First-principles data

crystal & case & theory & remark & result \\
\hline
bare Si(001) slab with the (2×1) reconstruction & band of the rock of PH2 bonded to Si (one mode per cell) at the reacting site after the step PH3(g) → PH2* + H* (at the two atoms of one dimer (bare Si and bare Ge)), cell area 2.4 nm² & r2SCAN+rVV10 & the product may have lower forms & harm. freq. 693 cm^-1; harmonic freq. (deuterated, H → D) 509 cm^-1 \\
amorphous Si$_3$N$_4$ with 4.3 NH$_2$/nm² and 4.3 NH/nm² & band of the rock of NH2 bonded to Si (the higher in wavenumber of 2 such; one mode per cell), cell area 1.2 nm² & GGA-PBEsol & such values missed their lab check in r2SCAN+rVV10; one small patch, and a learned potential made the glass & harm. freq. 929 cm^-1 \\
Q³ α-cristobalite SiO$_2$(101) surface (4.9 SiOH nm⁻²) & band of the C-H stretch of CH bonded to two C and Ru (5 modes per cell) at the reacting site after the step O-H* + RuCp2 → O-Ru(C5H5)* + CpH, cell area 1.6 nm² & rev-vdW-DF2 & such values missed their lab check in r2SCAN+rVV10; the product may have lower forms & harmonic band position averaged over modes with intensities as weights 3124 cm^-1 \\
baddeleyite-type hafnia & N–N complex ($\mathrm{N_{i}}$–$\mathrm{N_{i}}$), charge +2, at a 3-fold site of O, C1 symmetry, local vibrational mode: the highest of 4, shared by the defect's N and N & RPBE at r2SCAN's lattice & its lab check passed, but had no case like this & harm. freq. 1640 cm^-1 \\
m-zirconium dioxide & Si–Ti complex ($\mathrm{Si_{Zr}}$–$\mathrm{Ti_{Zr}}$), charge 0, C1 symmetry, local vibrational mode: the 2nd highest of 3, mainly a stretch of O-Si & HSE06 at r2SCAN's lattice & its lab check passed, but had no case like this; the structure may be metastable in r2SCAN & harm. freq. 888 cm^-1 \\
corundum (aluminum oxide) & N interstitial ($\mathrm{N_{i}}$), charge -1, C1 symmetry, local vibrational mode: the 2nd highest of 2 & HSE06 at r2SCAN's lattice & its lab check passed, but had no case like this; may lie within the host's longitudinal optical band & harm. freq. 898 cm^-1 \\
gaseous BiOF⁺ & doublet, cation of: fluorooxobismuth & ωB97X-D3(BJ) & - & harmonic wave number ν̃ of vibration 1 of 3 in order of increasing energy 176 cm^-1; harmonic wave number ν̃ of vibration 2 of 3 in order of increasing energy 649 cm^-1; harmonic wave number ν̃ of vibration 3 of 3 in order of increasing energy 672 cm^-1 \\
gaseous WO2H⁻ & singlet, anion of: hydridodioxotungsten & ωB97X-D3(BJ) & a ground state's spin is unsure & harmonic wave number ν̃ of vibration 1 of 6 in order of increasing energy 117 cm^-1; harmonic wave number ν̃ of vibration 2 of 6 in order of increasing energy 272 cm^-1; harmonic wave number ν̃ of vibration 3 of 6 in order of increasing energy 617 cm^-1; harmonic wave number ν̃ of vibration 4 of 6 in order of increasing energy 935 cm^-1; harmonic wave number ν̃ of vibration 5 of 6 in order of increasing energy 987 cm^-1; harmonic wave number ν̃ of vibration 6 of 6 in order of increasing energy 1752 cm^-1 \\
saturated AlN(10$\bar{1}$0) with one Al–NH$_2$ bond per topmost Al and one N–H bond per topmost N & band of the scissor of NH2 bonded to Al (4 modes per cell) at the reacting site after the step N-H* + HfCl4 → N-HfCl3* + HCl, cell area 0.9 nm² & r2SCAN+rVV10 & noisy force constants; the product may have lower forms & harmonic band position averaged over modes with intensities as weights 1582 cm^-1; harmonic freq. (deuterated, H → D) 1166 cm^-1 \\
clean GaN(10-10) & band of the bend of OH bonded to Ga (one mode per cell) at the reacting site after the step H2O(g) → OH* + H* (at two bonded surface atoms (bare Ga and bare N)), cell area 1.3 nm² & r2SCAN+rVV10 & the product may have lower forms & harm. freq. 875 cm^-1; harmonic freq. (deuterated, H → D) 627 cm^-1 \\
gaseous AsOF⁻ & doublet, anion of: fluorooxoarsenic & ωB97X-D3(BJ) & - & harmonic wave number ν̃ of vibration 1 of 3 in order of increasing energy 276 cm^-1; harmonic wave number ν̃ of vibration 2 of 3 in order of increasing energy 509 cm^-1; harmonic wave number ν̃ of vibration 3 of 3 in order of increasing energy 926 cm^-1 \\
4H-silicon carbide & H–O complex ($\mathrm{H_{i}}$–$\mathrm{O_{i}}$), 4H polytype, charge +1, Cs symmetry, local vibrational mode: the 5th highest of 7 & r²SCAN & may lie within the host's longitudinal optical band & harm. freq. 966 cm^-1 \\
diamond-cubic germanium & O interstitial ($\mathrm{O_{i}}$), at the measured lattice, charge 0, C1 but nearly C2 symmetry, local vibrational mode: the 2nd highest of 2 & GGA-PBEsol & - & harmonic frequency calculated in the 64-atom host supercell with one k-point 419 cm^-1 \\